planar-constrained hexagonal h-GaN with 33.3% of the cations replaced by La (stress-free, one quasi-random Ga32La16N48 cell) was studied in r2SCAN+rVV10 (remark: not checked against measurements), where its energy relative to the wurtzite phase equals 295.5 meV per formula unit.

Within rev-vdW-DF2, Ta(NH)Br on N-terminated ε-TaN(10-11) (remark: this method missed its lab check) is found to have a formation energy (against Ta(s), HBr(g), NH3(g) and H2(g)) of -3.34 eV.